crystal & case & functional & remark & lower limit of log10 of the uptake rate on Cu(111) over that on methoxylated cristobalite (150 °C) & lower limit of log10 of the uptake rate on Cu(111) over that on methoxylated cristobalite (250 °C) & lower limit of log10 of the uptake rate on Cu(111) over that on methoxylated cristobalite (350 °C) & upper limit of log10 of the uptake rate on Cu(111) over that on methoxylated cristobalite (150 °C) & upper limit of log10 of the uptake rate on Cu(111) over that on methoxylated cristobalite (250 °C) & upper limit of log10 of the uptake rate on Cu(111) over that on methoxylated cristobalite (350 °C) \\
\hline
bare Cu(111) versus α-cristobalite SiO2(101) with 4.9 OCH3 per nm² & initial uptake of HfCl4 with no inhibitor, precursor pressure at the surface 10 Pa & transition-state theory on optB88-vdW//r2SCAN+rVV10 (no better than guessing on published processes) & r2SCAN+rVV10 missed its lab check on sticking probabilities; first steps on ideal surfaces, not a film's selectivity; the limits are for a further step that takes 1 s or no time; this approach missed its lab check on selectivity; uptake on methoxylated cristobalite may be too high & 2.7 & 0.2 & -1.4 & 25.1 & 23.9 & 23.1 \\